Within r2SCAN+rVV10, a surface Al atom (bonded to 3 N, and to C of the adsorbate; 0.1 Å below the adsorbate-free surface's top heavy atom) beside intact adsorbed MgCp2 on pristine AlN (10-10) facet (adsorbate coverage of 1.08 per nm²) (remark: partly dissociated, with a bond stretched by over 18%) is found to have a shortest Al–N bond length of 1.83 angstrom, a distance from Al to its farthest bonded N neighbor of 1.85 angstrom and a bond length between surface Al and adsorbate C of 2.35 angstrom.